Calculated properties

Formula & System & Functional & d(Y–Si) [angstrom] & Y–Cl interatomic distance (central atom to ligand) [angstrom] & Cl–Y–Cl valence angle [degrees] & Smallest Cl–Y–Si valence angle [degrees] & Widest Cl–Y–Si angle [degrees] \\
\hline
gaseous Y(SiH3)Cl2 & name: dichloro(silyl)yttrium & ωB97X-D3(BJ) & 2.857 & 2.432 & 125 & 117 & 118 \\
gaseous Y(SiH3)Cl2⁺ & doublet, cation of: dichloro(silyl)yttrium & ωB97X-D3(BJ) & 3.485 & 2.356 & 116 & 92 & 93 \\